Simulation summary

With HSE06 on r2SCAN geometries, we obtain for a Ga atom (bonded to 4 O; 3.86 Å from the defect) at an O vacancy (charge 0; the missing O was bonded to 2 Ga and 1 Zn; nearest metals Ga at 1.5 Å, Ga at 1.5 Å, Zn at 2.3 Å, Ga at 2.9 Å and Ga at 3.3 Å) in Ga-Zn-O in the amorphous phase (Ga:Zn at. ratio 2:1) (remark: such values missed their lab check; a learned potential made the glass) a ⁷¹Ga quadrupole coupling constant (C_Q) of 15.8 MHz.
With optB88-vdW on rev-vdW-DF2 geometries, we obtain for an ordered monolayer of the thiol C6HF5S (R-SH → RS* + H*, R = pentafluorophenyl, H* on a surface anion) on unfunctionalized GaN(10-10) (4.06 molecules per nm², 2 per cell) (remark: this kind of calculation missed its lab check; such changes were mostly too negative) a WF shift vs. uncoated substrate (flat-band vacuum-level step) of 0.91 eV.
Calculations on gaseous GaMe3(SMe2) (name: (dimethyl sulfide)trimethylgallium) with binary-encounter-Bethe (BEB) theory on G0W0 levels//ωB97X-D3(BJ) (remark: not checked against measurements) yield an electron energy at the ionization cross section maximum of 70 eV.
With HSE06 + transition-state theory with r2SCAN prefactors, we obtain for an O vacancy in amorphous In-Mg-Zn oxide (In:Mg:Zn = 3:1:2) (mean over sites) (remark: a learned potential made the glass; not checked against measurements) a log10(k/s⁻¹) for the lowest-barrier vacancy jump at 100 °C, q = +2 of 2.8, a log10(k/s⁻¹) for the lowest-barrier vacancy jump at 250 °C, q = +2 of 5.7 and a log10(k/s⁻¹) for the lowest-barrier vacancy jump at 400 °C, q = +2 of 7.4.
Calculations on the complex formed by C incorporated on the Si sublattice and S incorporated on the O sublattice in alpha-quartz SiO2 [P3221, #154] (charge +1, spin 1/2, about C1 symmetry, nucleus: C with 3 O at 1.28 Å, part of the defect, 2.71 Å from the atom with the most spin) with PBEsol on HSE06 geometries yield an isotropic HFCC for ¹³C of -0.10 MHz, a dipolar part of the ¹³C hyperfine interaction, (A∥ − A_iso)/2 of 0.54 MHz and a net unpaired spin inside the atomic Voronoi polyhedron of -0.002 electrons.
Calculations on the decomposition of SiH4* to SiH3* + H* over silicon-terminated NiSi2(111) with preadsorbed nickel (13.0 atoms/nm²) (1.15 nm² cell) with r2SCAN+rVV10//rev-vdW-DF2 (remark: the same calculation in rev-vdW-DF2 missed its lab check on clean surfaces' barriers; it binds differently on the clean surface) yield a change in transition-state energy from the clean surface, with both energies relative to the gas of -2.36 eV.
With HSE06 on r2SCAN geometries, we obtain for an O atom (bonded to 1 Ga and 2 Zn; 2.87 Å from the defect) at an O vacancy holding one H (charge -1; as H on metal; the missing O was bonded to 1 Ga and 3 Zn; nearest metals Ga at 1.8 Å, Zn at 2.6 Å, Zn at 2.6 Å, Zn at 2.7 Å and Ga at 2.8 Å) in amorphous Ga-Zn oxide (Ga:Zn = 1:1) (remark: such values missed their lab check; a learned potential made the glass; metals trap two of the electrons; includes a lasting rearrangement of the glass) an electric quadrupole coupling constant C_Q of the O-17 nucleus of 5.47 MHz.
With HSE06, we obtain for Tc incorporated on the Ga sublattice in cubic GaAs (in its lowest form at each charge) a V_rel (q = +1, E_F = VBM) of 0.3 Å3, a relaxation volume in charge state +1 with the Fermi level at the conduction band minimum of 19.1 Å3, a rate of change of the formation energy with equibiaxial tensile strain in (001), charge +1, Fermi level at the top of the valence band of -2 meV/% and a linear coefficient of E_f(ε) for uniaxial stress in the [110] direction, ε > 0 in tension, charge state +1, ε_F at the VBM of -1 meV/%.
With HSE06, we obtain for Ta incorporated on the Ga sublattice in GaAl3P4 [P-43m, #215] (an ordered alloy) a zero-phonon line (ZPL) for hole capture at q = 0 of 1.24 eV, a Franck–Condon relaxation energy on hole trapping by the 0 charge state of 0.15 eV, a mean phonon energy E_ph for capture of a hole by the 0 charge state of 47 meV, a lower-bound estimate of the Huang–Rhys parameter S for hole trapping in charge state 0 of 3.2, a classical energy barrier for hole capture by multiphonon emission at charge 0 of 2.02 eV and an E_em (radiative h⁺ capture, initial charge 0) of 1.09 eV.
Calculations on HfO2 [Pca21, #29] (polar orthorhombic structure, axes b < c < a, in tension along [001], other stresses relaxed) with r2SCAN (remark: not checked against measurements; the functionals may not fail in the same way) yield an engineering tensile strain at peak stress of 9.1 %.
With TASK, we obtain for a Si dangling bond (backed by two C and one N) with added O near the interface of nitrided SiO2 on 4H-SiC(11-20) (0.7 Å into the 4H-SiC from interface 2) (remark: one site in one model; one charge is only metastable; a lower structure may be missing; the passivant also bonds to other atoms; the same calculation in HSE06 missed its lab check) a trap energy E_T − E_V for the +1/0 transition, with E_V of 4H-SiC of -1.57 eV.
Calculations on an N atom (bonded to 2 C and Ti, and to Zr of the surface; N-C 1.47 Å, N-Ti 2.05 Å, N-surface Zr 2.38 Å) of intact adsorbed Ti(NMe2)4 on ZrO2(-111) (monoclinic, hydroxylated, bridging OH at 4.5 nm⁻²) (coverage 0.75 per nm²) with r2SCAN on r2SCAN+rVV10 geometries (remark: a bond of the surface opens) yield a ground-state q_Bader(N) of -1.29 e, a final-state partial charge on N from Bader analysis, including the charge of the core hole of -1.22 e and a core-hole-induced increase in the adsorbate's Bader electron count (overestimates CT) of 0.18.